Calculated properties

YBi2 in I4/mcm
functional: r2SCAN+rVV10
imaginary part of the interband dielectric function at 0.5 eV: 25
imaginary part of the interband dielectric function at 0.75 eV: 14
imaginary part of the interband dielectric function at 1 eV: 13
imaginary part of the interband dielectric function at 1.25 eV: 15
imaginary part of the interband dielectric function at 1.5 eV: 15
imaginary part of the interband dielectric function at 2 eV: 16

Au3Mg2 in #139
functional: r2SCAN
imaginary part of the interband dielectric function at 0.5 eV: 62
imaginary part of the interband dielectric function at 0.75 eV: 53
imaginary part of the interband dielectric function at 1 eV: 40
imaginary part of the interband dielectric function at 1.25 eV: 30
imaginary part of the interband dielectric function at 1.5 eV: 22
imaginary part of the interband dielectric function at 2 eV: 11

Sc12C5O in #12
functional: r2SCAN
3d orbital population per Sc atom (occupied states): 1.7
centroid of the occupied Sc 3d PDOS (EF = 0): -1.92 eV
2p orbital population per C atom (occupied states): 3.5
centroid of the occupied C 2p PDOS (EF = 0): -2.47 eV
2p orbital population per O atom (occupied states): 5.0
centroid of the occupied O 2p PDOS (EF = 0): -6.18 eV

ULa3O6Cl3 in #176
functional: r2SCAN
5d orbital population per La atom (occupied states): 1.1
DOS-weighted average of E − E_VBM over occupied La 5d states: -2.97 eV
4f orbital population per La atom (occupied states): 0.2
DOS-weighted average of E − E_VBM over occupied La 4f states: -2.00 eV
6d orbital population per U atom (occupied states): 1.6
DOS-weighted average of E − E_VBM over occupied U 6d states: -3.66 eV

Ni13La3B2 in #191
functional: r2SCAN
largest local spin moment inside an integration sphere: 0.47 μ_B

PbRb2GeO4 in #59
functional: r2SCAN
formation enthalpy: -1.71 eV atom⁻¹

ZnIn2F4 in P21/m
functional: r2SCAN+rVV10 shifted to the HSE06 gap
principal refractive index at 589 nm (26° from a): 2.26
refractive index n for 589 nm light polarised at 20° to the c axis: 2.83
refractive index nb at 589 nm: 3.19

GaBaF6 in #166
functional: r2SCAN
formation enthalpy: -3.00 eV atom⁻¹

NaBaYB2O6 in #148
functional: r2SCAN
shortest B–O bond length: 1.37 Å
shortest Y–O bond length: 2.23 Å
shortest Na–O bond length: 2.39 Å
shortest Ba–O bond length: 2.82 Å

RhCaAs in #139
functional: r2SCAN
formation enthalpy: -0.98 eV atom⁻¹

dhcp iron monohydride in #194
functional: r2SCAN
K: 149 GPa
expt.: FeH (phase not stated): bulk modulus = 121 GPa (298 K, DAC XRD compression)

C26H26Br2CuN6O2S2 in #2
functional: r2SCAN+rVV10
site-projected magnetic moment of Cu: 0.68 μ_B
site-projected magnetic moment of O: 0.05 μ_B

Ga2Pd3S2 in #166
functional: r2SCAN
4d orbital population per Pd atom (occupied states): 9.1
centroid of the occupied Pd 4d PDOS (EF = 0): -3.61 eV
4s orbital population per Ga atom (occupied states): 1.4
centroid of the occupied Ga 4s PDOS (EF = 0): -5.85 eV
4p orbital population per Ga atom (occupied states): 1.7
centroid of the occupied Ga 4p PDOS (EF = 0): -3.85 eV

CaBa3Se4 in #65
functional: r2SCAN+rVV10
formation enthalpy: -2.33 eV atom⁻¹

Ti3Si in #86
functional: r2SCAN
single-crystal elastic constant C11: 226 GPa
single-crystal elastic constant C12: 101 GPa
single-crystal elastic constant C13: 75.5 GPa
single-crystal elastic constant C33: 236 GPa
single-crystal elastic constant C44: 71.4 GPa
single-crystal elastic constant C66: 73.6 GPa

ScAgCsCl5 in #15
functional: r2SCAN+rVV10 shifted to the HSE06 gap
direct absorption onset at α = 1 μm⁻¹: 4.39 eV
computed absorption onset energy minus bandgap: 0.24 eV
direct absorption onset at α = 10 μm⁻¹: 4.73 eV
linear absorption coefficient (direct transitions, 589 nm): 0.00 per μm
photovoltaic efficiency limit of a 0.5 μm film from direct optical transitions: 0.0 %

C12H14N4O2 in #14
functional: r2SCAN+rVV10
mean atoms-in-molecules (AIM) charge on C: 0.52 e
mean atoms-in-molecules (AIM) charge on H: 0.09 e
mean atoms-in-molecules (AIM) charge on O: -1.22 e
mean atoms-in-molecules (AIM) charge on N: -1.28 e

Al5IrSc in #123
functional: r2SCAN
reflectance at 450 nm: 51 %
reflectance at 550 nm: 54 %
reflectance at 633 nm: 53 %
reflectance at 650 nm: 53 %

AlAu6Cu2 in #136
functional: r2SCAN
ħω_p (intraband, unscreened): 6.77 eV
minimum unscreened plasma energy over polarizations: 6.32 eV
plasmonic FOM (−Re ε/Im ε) at 633 nm: 2.2
absorptance averaged over the solar spectrum in the opaque limit: 22 %
T_vis of a 10 nm film: 45 %
hyperbolic bandwidth: 0.00 eV

Y2PtAl6Ge4 in R-3m
functional: r2SCAN
ħω_p (intraband, unscreened): 3.83 eV
minimum unscreened plasma energy over polarizations: 1.84 eV
energy of the lowest plasmon mode: 16.04 eV
absorptance averaged over the solar spectrum in the opaque limit: 50 %
T_vis of a 10 nm film: 22 %
hyperbolic bandwidth: 0.09 eV

InRh2Y6 in #71
functional: r2SCAN
reflectance at 450 nm: 49 %
reflectance at 550 nm: 56 %
reflectance at 633 nm: 53 %
reflectance at 650 nm: 54 %

NH8Cl5 in #88
functional: r2SCAN+rVV10 shifted to the HSE06 gap
long-wavelength refractive index: 1.54
ion-clamped dielectric constant: 2.38
refractive index n (λ = 589 nm): 1.56
Δn (long-wavelength limit): 0.004
Δn(589 nm): 0.004
constringence: 49

Y2CmN3 in #164
functional: r2SCAN
absorptance averaged over the solar spectrum in the opaque limit: 72 %
T_vis of a 10 nm film: 57 %
hyperbolic bandwidth: 0.00 eV
⟨ε2^inter⟩ (800–2500 nm): 6.2

IrRhVMg in #216
functional: r2SCAN
λ at the reflectance dip: 570 nm
R_min at the reflectivity dip: 53 %